Within PET-MAD-S 1.6 (machine-learned potential), NbMoRuC [P-6m2] (remark: without LO-TO splitting) is found to have a top optical phonon of 640 cm⁻¹.